Simulation summary

isolated Mo adatom at the A-type step (square microfacet) of Al(111) / transition-state theory on r2SCAN+rVV10 (remark: this method missed its lab check on barriers; the adatom is metastable, as it's lower once it enters or rearranges the surface) / rate per path of hopping on the terrace (25 °C): 2.5e+10 s⁻¹ / rate per path of hopping on the terrace (100 °C): 6.9e+10 s⁻¹
a single Ir adatom at a close-packed step of Ni(100) / transition-state theory on r2SCAN+rVV10 with RPBE's prefactor (remark: this method missed its lab check on barriers; the adatom is metastable, as it's lower once it enters or rearranges the surface) / rate per path of hopping on the terrace (25 °C): 3.7e-08 s⁻¹ / rate per path of hopping on the terrace (100 °C): 0.00035 s⁻¹ / rate per path of hopping on the terrace (250 °C): 12 s⁻¹ / rate per path of hopping on the terrace (400 °C): 4000 s⁻¹
Zn/Ir(100), single adatom at a close-packed step / transition-state theory on PBEsol with r2SCAN+rVV10's prefactor (remark: the same calculation in r2SCAN+rVV10 missed its lab check on barriers) / rate per path of hopping on the terrace (25 °C): 1.5 s⁻¹ / rate per path of hopping on the terrace (100 °C): 480 s⁻¹ / rate per path of hopping on the terrace (250 °C): 340000 s⁻¹ / rate per path of hopping on the terrace (400 °C): 1.3e+07 s⁻¹
a single Al adatom at a close-packed step of Ag(100) / transition-state theory on PBEsol with r2SCAN+rVV10's prefactor (remark: the same calculation in r2SCAN+rVV10 missed its lab check on barriers) / rate per path of hopping on the terrace (25 °C): 36 s⁻¹ / rate per path of hopping on the terrace (100 °C): 6600 s⁻¹ / rate per path of hopping on the terrace (250 °C): 2.5e+06 s⁻¹ / rate per path of hopping on the terrace (400 °C): 6.7e+07 s⁻¹
single niobium adatom at the B-type step edge, with its triangular microfacet, on palladium (111) / transition-state theory on PBEsol (remark: the same calculation in r2SCAN+rVV10 missed its lab check on barriers; the adatom is metastable, as it's lower once it enters or rearranges the surface; the program warned about an electronic state; only a scale, as the barrier is under 3 kT) / rate per path of hopping on the terrace (25 °C): 3.3e+11 s⁻¹ / rate per path of hopping on the terrace (100 °C): 5.5e+11 s⁻¹ / rate per path of hopping on the terrace (250 °C): 9.7e+11 s⁻¹ / rate per path of hopping on the terrace (400 °C): 1.3e+12 s⁻¹
a single Ag adatom at a B step (with a triangular microfacet) of Mg(0001) / transition-state theory on RPBE with r2SCAN+rVV10's prefactor (remark: the same calculation in r2SCAN+rVV10 missed its lab check on barriers; the adatom is metastable, as it's lower once it enters or rearranges the surface; only a scale, as the barrier is under 3 kT) / rate per path of hopping on the terrace (25 °C): 2.6e+11 s⁻¹ / rate per path of hopping on the terrace (100 °C): 3.6e+11 s⁻¹ / rate per path of hopping on the terrace (250 °C): 5.2e+11 s⁻¹ / rate per path of hopping on the terrace (400 °C): 6.4e+11 s⁻¹
single platinum adatom at the B-type step edge, with its triangular microfacet, on hafnium (0001) / transition-state theory on PBEsol (remark: the same calculation in r2SCAN+rVV10 missed its lab check on barriers) / rate per path of hopping on the terrace (25 °C): 6.5e+06 s⁻¹ / rate per path of hopping on the terrace (100 °C): 8.2e+07 s⁻¹ / rate per path of hopping on the terrace (250 °C): 1.5e+09 s⁻¹ / rate per path of hopping on the terrace (400 °C): 7.4e+09 s⁻¹
a single Zr adatom at a B step (with a triangular microfacet) of Pt(111) / transition-state theory on r2SCAN+rVV10 with PBEsol's prefactor (remark: this method missed its lab check on barriers; the adatom is metastable, as it's lower once it enters or rearranges the surface; the slab's magnetism may be an artefact) / rate per path of hopping on the terrace (25 °C): 3.8e+09 s⁻¹ / rate per path of hopping on the terrace (100 °C): 1.4e+10 s⁻¹ / rate per path of hopping on the terrace (250 °C): 6.5e+10 s⁻¹
Co/V(110), single adatom at a close-packed step / transition-state theory on RPBE with PBEsol's prefactor (remark: the same calculation in r2SCAN+rVV10 missed its lab check on barriers; the adatom is metastable, as it's lower once it enters or rearranges the surface; functionals disagree on its spin) / rate per path of hopping on the terrace (25 °C): 1.2e+07 s⁻¹ / rate per path of hopping on the terrace (100 °C): 1.4e+08 s⁻¹ / rate per path of hopping on the terrace (250 °C): 2.2e+09 s⁻¹ / rate per path of hopping on the terrace (400 °C): 1e+10 s⁻¹
isolated Zn adatom at the A-type step (square microfacet) of Au(111) / transition-state theory on RPBE with r2SCAN+rVV10's prefactor (remark: the same calculation in r2SCAN+rVV10 missed its lab check on barriers) / rate per path of hopping on the terrace (25 °C): 6.2e+10 s⁻¹
a single Hf adatom at an A step (with a square microfacet) of Re(0001) / transition-state theory on RPBE with r2SCAN+rVV10's prefactor (remark: the same calculation in r2SCAN+rVV10 missed its lab check on barriers) / rate per path of hopping on the terrace (25 °C): 1.1e+10 s⁻¹ / rate per path of hopping on the terrace (100 °C): 2.9e+10 s⁻¹
single silver adatom at the B-type step edge, with its triangular microfacet, on titanium (0001) / transition-state theory on PBEsol (remark: the same calculation in r2SCAN+rVV10 missed its lab check on barriers; only a scale, as the barrier is under 3 kT) / rate per path of hopping on the terrace (25 °C): 4.6e+11 s⁻¹ / rate per path of hopping on the terrace (100 °C): 5.8e+11 s⁻¹ / rate per path of hopping on the terrace (250 °C): 7.5e+11 s⁻¹ / rate per path of hopping on the terrace (400 °C): 8.7e+11 s⁻¹